Simulation summary

orthorhombic Hf<sub>2</sub>ZrNbO<sub>8</sub> in Pmm2, -1% equibiaxial strain in (001) by PBEsol → longest O–X distance (X = first-shell neighbor) 2.616 angstrom, perpendicular strain ε<sub>⊥</sub> along the (001) normal 0.495 %
orthorhombic Sr<sub>2</sub>RhO<sub>2</sub>S<sub>2</sub> in Imm2, (001) in-plane biaxial strain of +3%, no out-of-plane cell relaxation by PBE → average nearest-neighbor distance 2.312 angstrom, shortest center-to-vertex distance in the Sr coordination polyhedron 2.407 angstrom, longest Sr–X distance (X = first-shell neighbor) 3.483 angstrom
Ga3AlN4 in P3m1, -0.5% biaxial strain in the (10-10) plane by PBEsol → atomic volume 11.1 Å³ per atom
LaBiAl2O6 in I-42m, -1.5% uniaxial strain along [001], other dimensions held by r2SCAN (remark: doubtful) → hole effective mass m<sub>h</sub>* harmonically averaged over directions 1.321 mₑ